DFT results

DFT-r2SCAN predicts that the Al-Cu compound AlCu (Pm3̄m) has a density of states within about 0.2 eV of the Fermi level of 0.287 states/eV per atom and a mean Fermi velocity of 9.106 10⁵ m/s.

DFT-PBEsol predicts that RhCuAl4 (I422) (remark: doubtful: the k-mesh, or the interpolation on it, may be too coarse) has a density of states within about 0.2 eV of the Fermi level of 0.375 states/eV per atom.

DFT-r2SCAN gives ZrTiVSi₃ (zirconium titanium vanadium silicide) (Amm2) (sheared by +2.25% between the [001] and [010] axes) a density of states within about 0.2 eV of the Fermi level of 0.418 states/eV per atom, an energy relative to the unstrained cell of 2.756 meV/atom and a shear stress of 2.535 GPa.

DFT-PBE gives CoSnS3 (R3c) (spins ferromagnetic) (remark: doubtful) a density of states within about 0.2 eV of the Fermi level of 0.243 states/eV per atom and a spin polarisation near the Fermi level of 40.59 %.

rSCAN predicts that the Ti-Co compound TiCo (P4/nmm) has a density of states within about 0.2 eV of the Fermi level of 1.107 states/eV per atom and a mean Fermi velocity of 2.694 10⁵ m/s.

DFT-PBEsol gives PbSiC2 (Pmm2) (on the lattice of GeSiC2) a density of states within about 0.2 eV of the Fermi level of 0.201 states/eV per atom and a mean Fermi velocity of 7.721 10⁵ m/s.

SCAN gives TaVN₂ (tantalum vanadium nitride) (P6̄m2) (biaxially strained by -1.2% in the (101̄0) plane) (remark: doubtful) a density of states within about 0.2 eV of the Fermi level of 0.069 states/eV per atom.

DFT-PBEsol gives L12 CuPt₃ a density of states within about 0.2 eV of the Fermi level of 0.803 states/eV per atom.

DFT-r2SCAN predicts that HMnO2 (Cmcm) (on the lattice of HCoO2) has a density of states within about 0.2 eV of the Fermi level of 0.415 states/eV per atom, a spin polarisation near the Fermi level of 99.95 % and a largest spin moment on one atom of 3.743 μB.

DFT-PBE gives the La-Pd compound LaPd₅ (P6/mmm) (with the lattice vectors of LaNi₅) a density of states within about 0.2 eV of the Fermi level of 0.601 states/eV per atom.

r2SCAN+rVV10 predicts that Ta₃W₃N₄ (tantalum tungsten nitride) (P4mm) (+1.5% [001] uniaxial strain) has a density of states within about 0.2 eV of the Fermi level of 0.253 states/eV per atom.

DFT-PBE predicts that CoSi (cobalt silicide) (P6₃/mmc) has a density of states within about 0.2 eV of the Fermi level of 0.509 states/eV per atom and an energy relative to the P213 structure of 251.1 meV/atom.

revTPSS predicts that W3GeSi5 (Cm) (remark: doubtful) has a density of states within about 0.2 eV of the Fermi level of 0.089 states/eV per atom.

DFT-PBEsol predicts that Mn5FeGe2 (Amm2) (+4.5% shear strain between [100] and [010]) has a density of states within about 0.2 eV of the Fermi level of 0.843 states/eV per atom, a spin polarisation near the Fermi level of 22.67 %, a largest spin moment on one atom of 1.609 μB, an energy relative to the unstrained cell of 5.516 meV/atom and a shear stress of 3.341 GPa.

DFT-PBEsol gives ScZn₃B (scandium zinc boride) (Pm3̄m) a density of states within about 0.2 eV of the Fermi level of 0.589 states/eV per atom.

PW91 predicts that Ba₂LaIrO₆ (barium lanthanum iridium oxide) (Fm3̄m) has a density of states within about 0.2 eV of the Fermi level of 0.363 states/eV per atom, a spin polarisation near the Fermi level of -83.68 % and a largest spin moment on one atom of 1.106 μB.